tetragonal HfZr$_{2}$Cu (P4/mmm, #123) | rMS-RPBEl | enthalpy of formation: -0.10 eV atom⁻¹
tetragonal InGa$_{2}$AsP$_{2}$ (I-4m2, #119) | MS-B86bl | electron effective mass m*: 0.07 m_e
Ca2BiCl (R-3m) | MS0 | average volume per atom: 31.5 A^3/atom
orthorhombic VMoGe$_{4}$ (Cmmm, #65) | DFT-LDA | enthalpy of formation: -0.22 eV atom⁻¹
orthorhombic SrMg$_{2}$Si$_{2}$O$_{7}$ (Imm2, #44) | GGA-PBEsol | Voigt–Reuss–Hill shear modulus: 68.98 GPa | VRH-averaged elastic modulus E: 176.8 GPa | Poisson's ratio (Hill): 0.281 | aggregate compressional wave velocity V$_{P}$: 7.660 km s⁻¹ | polycrystalline shear wave velocity: 4.227 km s⁻¹
cubic HfRhCuAl (F-43m, #216) | MACE-MPA-0 (machine-learned potential) | average volume per atom: 15.4 A^3/atom
TiRhCoZn (F-43m), at 20 GPa | HSE06 hybrid DFT | DOS within ~0.2 eV of E$_{F}$: 0.070 states/eV per atom
monoclinic LuHfPd$_{2}$ (Pm, #6) | MACE-MPA-0 (machine-learned potential) | formation energy referenced to the Cmcm phases of LuPd and HfPd: 42.11 meV atom⁻¹
Mo2CoB2 (Immm), +1% biaxial strain in the (001) plane | rev-vdW-DF2 | DOS within ~0.2 eV of E$_{F}$: 0.539 states/eV per atom
SrCa2PbSe4 (P2/m) | GGA-PBEsol | average volume per atom: 27.3 A^3/atom
triclinic Ag$_{2}$CdZn$_{3}$AlGaS$_{8}$ (P1, #1) | GGA-PBEsol | average volume per atom: 20.7 A^3/atom
monoclinic In$_{5}$GaAsPSb$_{4}$ (Cm, #8) | r2SCAN meta-GGA | average volume per atom: 31.3 A^3/atom